| Compound | Space group | System | Theory | Remark | Result |
|---|---|---|---|---|---|
| silanol-terminated SiO2 (α-cristobalite, (101) face) with 4.9 single ≡Si–OH sites per nm² | - | adsorbed product of the step O-GaEt2* + O3 → O-GaEt(CH2CH2-OOOH)* (earlier: GaEt3 binds at O-H and loses Et as C2H6), adsorbate coverage of 0.61 per nm² | r²SCAN on r²SCAN+rVV10 geometries | the product may have lower forms | adsorbate-induced vacuum level shift relative to the adsorbate-free surface 0.07 eV |
| zirconium segregated at the Cu(111)∥C-terminated 3C-SiC(-1-1-1) coincidence interface | - | one impurity atom per 0.72 nm², near-coincidence match of 13:9 surface cells, in-plane rotation 13.9°, misfit accommodated by straining SiC -1.4% and -1.4% | DFT (PBEsol) | the same calculation in r2SCAN missed its lab check; an idealized interface, with no sites tried inside the SiC; includes a transfer of charge that parted faces wouldn't have | Rice-Wang change in work of separation per solute atom, solute on the SiC fracture surface (negative if embrittling) -2.14 eV |
| Al(CH3)3* → Al(CH3)2* + CH3* on PF3-precovered (3.2 nm⁻²) Al/Ni-terminated NiAl(110) | - | surface cell area 0.94 nm² | RPBE//rev-vdW-DF2 | - | activation energy of the reverse reaction from the separately adsorbed products 0.84 eV; ETS relative to the gas-phase reactant 1.38 eV; transition-state energy relative to that on the clean surface, both referenced to the gas phase 1.14 eV |
| bilayer of H-MoSeTe (Se-Mo-Te from the bottom) in AbA CaC stacking | - | stacking notation starts at the bottom, capitals mark anions | r²SCAN+rVV10 | not checked against measurements | calculated energy band gap 0.7 eV |
| rhombohedral perovskite lanthanum aluminate | - | Si interstitial | r2SCAN meta-GGA | - | Q_Bader(Si), q = +4 3.26 e; Q_Bader(Si), q = +3 2.71 e; Q_Bader(Si), q = +2 2.20 e; Q_Bader(Si), q = +1 1.84 e; Q_Bader(Si), q = 0 1.29 e |
| gaseous GaMe2(OtBu) | - | name: (tert-butoxo)dimethylgallium | G0W0@ωB97X-D3(BJ)//ωB97X-D3(BJ) | - | ionization energy of occupied level 1, counted from the highest, degenerate levels grouped 9.6 eV |
| Ru at the Σ13 (510)[001] symmetric tilt grain boundary in fcc Cu | - | substituting for Cu, 1.02 solute atoms per nm² | LDA + Landauer transport | the same calculation in r2SCAN missed its lab check on pure metals' clean boundaries; what a magnetic solute adds depends strongly on the functional; the functionals differ on the solute's moment; may not be converged; its magnetic state is unsure | specific resistance of the spin-up channel 0.521 fΩ m²; specific resistance of the spin-down channel 0.521 fΩ m² |
| amorphous InGaZnO4 (cooled at 270 K/ps) | - | In atom (neighbours O at 2.07, 2.13, 2.16, 2.21, 2.33 and 2.34 Å; nearest metal In at 3.03 Å; 5.02 Å from the defect) at an O vacancy holding one H (charge 0; as H on metal; the missing O was bonded to 1 In, 1 Ga and 2 Zn; nearest metals Ga at 1.8 Å, Zn at 1.9 Å, Zn at 2.2 Å, In at 2.4 Å and Zn at 3.4 Å) | HSE06 on r²SCAN geometries | a learned potential made the glass; it may ionize in a larger cell; this form is never the stable one in HSE06 | s-orbital spin population in the atom's PAW sphere 0.003 electrons; p-electron spin moment of the atom within its PAW sphere 0.000 electrons; local d spin magnetization in the PAW sphere 0.000 electrons |
| wurtzite GaN | P63mc | Sc on Ga's site next to interstitial F, charge 0, spin 1/2, about Cs symmetry, nucleus: Sc with 1 F at 1.94 Å and 4 N at 2.04 to 2.46 Å, part of the defect, 3.12 Å from the atom with the most spin | HSE06 hybrid DFT | transition-metal guests' couplings missed their lab check; this charge is never the stable one | isotropic ⁴⁵Sc hyperfine coupling constant A_iso -7.87 MHz; axial anisotropic part b of the scandium-45 hyperfine tensor (A∥ = a + 2b) 0.69 MHz |
| Pt(CO)2* fragmentation step giving Pt(CO)* + CO* on an Pt(111) slab | - | - | harmonic transition-state theory on RPBE//rev-vdW-DF2 | - | log10 of the forward rate coefficient in s⁻¹ at 200 °C 10.4; log10 of the forward rate coefficient in s⁻¹ at 300 °C 10.8; log10 of the forward rate coefficient in s⁻¹ at 400 °C 11.1; log10 of the reverse rate coefficient in s⁻¹ per surface site at 300 °C, for unit coverages of the reacting species 10.0 |
| Rh(111) with no preadsorbed species | - | band of the bend of NH bonded to N and two Rh (the lower in wavenumber of 2 such; one mode per cell) at the reacting site after the step N2H4 → NHNH2* + H* (N2H4 dissociates at a bond to H), cell area 1.0 nm² | r²SCAN+rVV10 | the product may have lower forms | assigned motion's contribution to the vibrational band 69 % |
| tetragonal (P42/nmc) ZrO2 co-doped with 6.25 at.% Ca and 12.5 at.% Nb (cation basis) | - | zero stress, one Zr26Nb4Ca2O64 special quasirandom structure (SQS) | r²SCAN+rVV10 | - | effective coordination number around Nb 5.2; mean bond distance of Nb to its bonded neighbours 1.973 Å; effective coordination number around Zr 6.4; mean bond distance of Zr to its bonded neighbours 2.143 Å; effective coordination number around Ca 7.6; mean bond distance of Ca to its bonded neighbours 2.340 Å |
| bare monoclinic ZrO2(-111) | - | surface Zr atom (bonded to 6 O, and to N of the adsorbate; 1.3 Å below the adsorbate-free surface's top heavy atom) beside intact adsorbed NMe3, coverage 0.75 per nm² | HSE06 ΔSCF on r²SCAN+rVV10 geometries | its lab check passed, but had no case like this; less sure for a transition metal in a compound | Zr 3d5/2 relative binding energy (substrate line set to zero) 0.00 eV |
| HfSiO4 (hafnium silicate) | I4_1/amd, #141 | Hf-site Y, charge 0, spin 1/2, about C1 symmetry, nucleus: Si with 4 O at 1.60 to 1.66 Å, 1.66 Å from the atom with the most spin | HSE06 hybrid DFT | the defect's images may have set the spin's place | net unpaired spin inside the atomic Voronoi polyhedron -0.008 electrons; s-orbital spin population in the atom's PAW sphere -0.003 electrons; atomic p spin population ρp (PAW sphere) -0.007 electrons |
| RuO4(ads) → RuO3(ads) + O(ads) on Ru(10-15) at a CO precoverage of 8.9 nm⁻² | - | surface cell area 1.35 nm² | harmonic transition-state theory on r²SCAN+rVV10//rev-vdW-DF2 | the same calculation in rev-vdW-DF2 missed its lab check on clean surfaces' barriers; the layer rearranges into a higher form than its reference, and a lower one may exist; the barrier may be too high, as the path starts above the reactants' lowest state; the search may have missed a lower arrangement of the layer; the saddle is mainly another motion than the bond's breaking; may be too fast, as any rise to the separated fragments isn't counted | log10 of the forward rate coefficient in s⁻¹ at 200 °C 10.9; log10 of the forward rate coefficient in s⁻¹ at 300 °C 11.2; log10 of the forward rate coefficient in s⁻¹ at 400 °C 11.4 |
| Fe-doped wurtzite AlN with Fe on 8.33% of cation sites | - | zero stress, one Al44Fe4N48 special quasirandom structure (SQS) | DFT (PBEsol) | the same calculation in r2SCAN+rVV10 missed its lab check; the gap is narrow, which makes responses unsure | kt² 6.6 % |